Ta in place of one Rh atom 4.3 Å below the Rh(111) surface was studied in rev-vdW-DF2 (remark: this method missed its lab check on pure metals), where its substitution energy (Ta taken from solid Ta, Rh returned to solid Rh) equals -2.08 eV.
one N dopant at a first-layer Ru lattice site of the Ru(101̄0) slab (nitrogen relaxes away from the ideal site) was studied in BEEF-vdW on rescaled rev-vdW-DF2 geometries (remark: the same calculation in rev-vdW-DF2 missed its lab check on pure metals; metastable, as the impurity lies lower away from the site), where its substitution energy (N taken from gaseous NH3 minus 3/2 H2, Ru returned to solid Ru) equals 1.54 eV and its segregation energy (from the like site 4.6 Å deep, negative if this site is favored) equals -2.58 eV.